Computed values

With transition-state theory on r2SCAN+rVV10, we obtain for the reaction O-H* + InMe3 → O-InMe2* + CH4 (InMe3 = trimethylindium) at a full inhibitor layer of butanethiol (bound by BuSH + OH* → C4H9S* + H2O; 3.3 per nm²) on amorphous HfO₂ surface bearing 6.7 OH groups per nm² (1.19 nm² periodic slab, gas held at 10 Pa) (remark: not checked against measurements; one patch of a glass that a learned potential made; with estimated vibrations) a base-10 logarithm of the product desorption rate constant in s⁻¹ at 250 °C of 12.6 and a log10 of the reactive sticking probability at 250 °C of -3.0. With optB88-vdW//r2SCAN+rVV10, we obtain for the reaction Ru(tmm)(CO)3 → Ru(tmm)(CO)2* + CO* (Ru(tmm)(CO)3 = tricarbonyl(trimethylenemethane)ruthenium) at a full inhibitor layer of (dimethylamino)trimethylsilane (bound by SiMe3(NMe2) → SiC3H9* + C2H6N*; 1.2 per nm²), less one molecule per cell, on W(110) surface covered by half a monolayer of oxygen on triply coordinated sites in a (2×1) pattern (supercell area of 1.70 nm²) (remark: not checked against measurements; other bonds change too) a reaction energy before product desorption, relative to the separated reactants of -0.42 eV. Calculations on the reaction O-[C10H23Si]* + HfCp(NMe2)3 → O-Hf(C5H5)(NMe2)2* + [C10H23Si]NMe2 (HfCp(NMe2)3 = (cyclopentadienyl)tris(dimethylamido)hafnium) at a full inhibitor layer of (dimethylamino)dimethyl(octyl)silane (bound by SiMe2(nOct)(NMe2) + H* → SiC10H23* + C2H7N; 2.8 per nm²) on amorphous SiO2 with 4.1 OH per nm² (1.45 nm² cell) with rev-vdW-DF2//r2SCAN+rVV10 (remark: not checked against measurements; a spectator ligand has slipped on or left its metal; one patch of a glass that a learned potential made; the slab has a lower form) yield a reaction energy before product desorption, relative to the separated reactants of 2.45 eV. With transition-state theory on r2SCAN+rVV10, we obtain for the reaction [C7H6O]* + Ru(tmm)(CO)3 → [C7H6O]Ru(tmm)(CO)2* + CO (Ru(tmm)(CO)3 = tricarbonyl(trimethylenemethane)ruthenium) at a full inhibitor layer of benzaldehyde (bound by benzaldehyde → benzaldehyde*; 2.2 per nm²), less one molecule per cell, on bare TiN(100) (1.78 nm² cell, gas at 10 Pa) (remark: not checked against measurements; from a constrained structure, not a true saddle; the separated products may be too high; with estimated vibrations) a log10 of the site-normalised net rate (s⁻¹) at 150 °C, parallel reactions not considered of -8.0, a log10 of the site-normalised net rate (s⁻¹) at 250 °C, parallel reactions not considered of -6.9 and a log10 of the site-normalised net rate (s⁻¹) at 350 °C, parallel reactions not considered of -6.2. Calculations on the reaction Ru(EtCp)2 → C14H17Ru* + H* (by C-H scission; Ru(EtCp)2 = bis(ethylcyclopentadienyl)ruthenium) at a full inhibitor layer of (dimethylamino)trimethylsilane (bound by SiMe3(NMe2) → SiC5H14N* + ½ H2; 1.9 per nm²) on Ir(111) (clean surface) (1.59 nm² periodic slab, gas held at 10 Pa) with transition-state theory on rev-vdW-DF2//r2SCAN+rVV10 (remark: not checked against measurements; assumes that the H is carried off; with estimated vibrations) yield a log10 of the site-normalised net rate (s⁻¹) at 150 °C, parallel reactions not considered of -10.2, a log10 of the site-normalised net rate (s⁻¹) at 250 °C, parallel reactions not considered of -8.7 and a log10 of the site-normalised net rate (s⁻¹) at 350 °C, parallel reactions not considered of -7.6. With transition-state theory on rev-vdW-DF2//r2SCAN+rVV10, we obtain for the reaction F* + HfCl4 → Cl* + HfFCl3 at a full inhibitor layer of aniline (bound by aniline → aniline*; 0.9 per nm²) on a-Al₂O₃ surface covered with fluorine at 7.2 atoms/nm² (1.11 nm² periodic slab, gas held at 10 Pa) (remark: not checked against measurements; in the adsorbed product the ligand only bridges to the surface; one patch of a glass that a learned potential made; the slab has a lower form; with estimated vibrations) a log10 of the site-normalised net rate (s⁻¹) at 150 °C, parallel reactions not considered of 4.0, a log10 of the site-normalised net rate (s⁻¹) at 250 °C, parallel reactions not considered of 4.0 and a log10 of the site-normalised net rate (s⁻¹) at 350 °C, parallel reactions not considered of 3.9. Calculations on HfCl4 adsorbed on a full inhibitor layer of octylphosphonic acid (bound by OctPO3H2 → PC8H18O3* + ½ H2; 5.7 per nm²), less one molecule per cell, on Ru(0001) (clean surface) (supercell area of 1.57 nm²) with r2SCAN+rVV10 (remark: the adsorbed precursor has a lower state, perhaps behind a barrier; the reference layer relaxed to a lower form) yield a d_min(Hf_molecule–H_inhibitor) of 3.22 Å, a vertical position of the precursor's Hf atom relative to the topmost non-hydrogen atom of the unperturbed layer, positive above of -0.3 Å and a Bader charge of the adsorbate of -0.05 e. Calculations on Si(NCO)4 adsorbed on a-Si₃N₄ with an areal density of 4.3 per nm² for NH₂ and 4.3 per nm² for NH (supercell area of 1.16 nm²) with transition-state theory on ωB97M-V//r2SCAN+rVV10 (remark: not checked against measurements; one patch of a glass that a learned potential made; the slab has a lower form) yield an Arrhenius activation energy of molecular desorption at 250 °C of 0.97 eV, a log10[k_des,mol (s⁻¹)] at 150 °C of 7.9, a log10[k_des,mol (s⁻¹)] at 250 °C of 10.1, a log10[k_des,mol (s⁻¹)] at 350 °C of 11.6 and a log10[k_des,mol (s⁻¹)] at 450 °C of 12.7. Calculations on the reaction Ru(dmpd)2 → Ru(dmpd)* + dmpd* (Ru(dmpd)2 = bis(2,4-dimethylpentadienyl)ruthenium) at a full inhibitor layer of aniline (bound by aniline → C6H6N* + ½ H2; 5.4 per nm²) on Cu(111) (clean surface) (1.48 nm² periodic slab, gas held at 10 Pa) with transition-state theory on optB88-vdW//r2SCAN+rVV10 (remark: not checked against measurements; a surface atom is drawn up, over an unknown barrier; from a constrained structure, not a true saddle; with estimated vibrations) yield an Arrhenius parameter Ea for the rate constant from the adsorbed state at 250 °C of 2.97 eV, a log10 of the rate constant from the adsorbed state in s⁻¹ at 250 °C of -14.3 and a log10 of the reactive sticking probability at 250 °C of -27.9. With transition-state theory on optB88-vdW//r2SCAN+rVV10, we obtain for the reaction Ru(dmbd)(CO)3 → Ru(dmbd)(CO)2* + CO (Ru(dmbd)(CO)3 = tricarbonyl(2,3-dimethylbutadiene)ruthenium) on amorphous InGaZnO₄ surface bearing 6.9 OH groups per nm² (1.16 nm² periodic slab, gas held at 10 Pa) (remark: r2SCAN+rVV10 missed its lab check on sticking probabilities; one patch of a glass that a learned potential made; the slab has a lower form) a log10 of the site-normalised net rate (s⁻¹) at 150 °C, parallel reactions not considered of -7.0, a log10 of the site-normalised net rate (s⁻¹) at 250 °C, parallel reactions not considered of -6.0, a log10 of the site-normalised net rate (s⁻¹) at 350 °C, parallel reactions not considered of -5.2 and a log10 of the site-normalised net rate (s⁻¹) at 450 °C, parallel reactions not considered of -4.7. Calculations on H2 adsorbed on a full inhibitor layer of benzenethiol (bound by PhSH → C6H5S* + ½ H2; 2.0 per nm²) on Mo(110) (clean surface) (supercell area of 1.54 nm²) with r2SCAN+rVV10 (remark: includes a rearrangement of the surface) yield a minimum H(molecule)–Mo(surface) distance of 1.89 Å, a maximum H-H bond elongation in the molecule upon adsorption of 15 % and a Bader charge of the adsorbate of -0.15 e. With RPBE//r2SCAN+rVV10, we obtain for the reaction O-H* + Mo(NtBu)2(NMe2)2 → O-Mo(NtBu)2(NMe2)* + HNMe2 (Mo(NtBu)2(NMe2)2 = bis(tert-butylimido)bis(dimethylamido)molybdenum) on disordered RuO2 layer on Ru(0001), with 3.8 OH per nm² (a model of ruthenium's native oxide) (1.57 nm² cell) (remark: r2SCAN+rVV10 missed its lab check on barriers; a lower path may exist; includes a change of the surface's moments; its electronic state is in doubt; one patch of a glass that a learned potential made) a reaction barrier from the adsorbed state of 0.78 eV.